Simulation summary

compound	space group	case	theory	average volume per atom [Å^3/atom]
Cs2Pb2F3I3	Pmm2	-	PET-MAD-S 1.6 (machine-learned potential)	40.3
trigonal GeSi	P3m1	+0.75% biaxial strain parallel to (0001)	PET-OMAD-S (machine-learned potential)	21.5
tetragonal cobalt hafnium silicide (Co2HfSi2)	I4/mmm	+2.4% [001] uniaxial strain	DFT (LDA)	12.8
orthorhombic ruthenium cobalt nickel silicide (RuCoNi2Si8)	Cmmm	+0.75% biaxial strain parallel to (001)	GFN1-xTB (tight binding)	14.9
hexagonal C2TeZn5	P-62m	-3% biaxial strain parallel to (0001)	DFT-PBE	16.2
InGaAl2N4	P-42m	-	DFT-PBEsol	11.8
trigonal Al2AsP	P3m1	-	GFN1-xTB (tight binding)	21.5
trigonal C5PbSi5Sn	P3m1	-	DFT-PBEsol	13.9